When one impact of a neutral 25 eV He atom on bare monoclinic HfO2(-111) (incident along the normal, on a line that passes 0.80 Å from O 1.2 Å below the top and 1.59 Å from Hf 1.2 Å below the top, slab at 0 K) is calculated with DFT-r2SCAN (remark: not checked against measurements; one trajectory, not a mean), the net reaction energy of the He impact, relaxed slab with He and all ejecta at rest, against the untouched slab and free projectile is 1.12 eV. We ran r2SCAN+rVV10 on the band of the Si-H stretch of SiH bonded to three Si (one mode per cell) beside the reacting site before the step SnH4(g) → SnH3* + H* (at two bonded surface atoms (bare Si and bare Si)) on (110)-oriented silicon with hydrogen surface termination outside the reaction site (cell covering 1.3 square nanometres) and found that its average length of the stretching bonds is 1.496 Å and its bond-parallel Cartesian force constant k_∥ between the two bonded atoms is 15.7 eV/Å². When the Mn-for-Ru substitution at the coincidence-type interphase boundary between (110)-oriented RuAl and (0001)-oriented Ti (substituting on the most compressed Ru site, solute coverage 1 atom/1.26 nm², coincidence of 10:18 surface cells, twist angle 5.3°, in-plane strain in Ti of -2.2% and -4.2%) is calculated with DFT-r2SCAN (remark: not checked against measurements; an idealized interface, with no sites tried inside the Ti), the solute binding energy relative to a substitutional site in bulk RuAl, negative if bound is 0.19 eV. When Cl out-diffusion at the Ti(0001) surface (Cl_sub → Cl_ads at 1.9 atoms nm⁻², minimum-energy sites, subsurface site taken within the first 2.15 Å) is calculated with RPBE on rescaled rev-vdW-DF2 geometries (remark: not checked against measurements; magnetic, but relaxed without spin), the zero-point-exclusive overall barrier height is 0.10 eV.